Simulation summary

With LAK on r2SCAN geometries, we obtain for an O atom (bonded to 1 In, 1 Ga and 2 Zn at 1.91 to 2.23 Å) in amorphous InGaZnO4 (cooled at 270 K/ps) (defect-free, quenched sample 4) (remark: such values missed their lab check; a learned potential made the glass) a ¹⁷O C_Q of -1.72 MHz.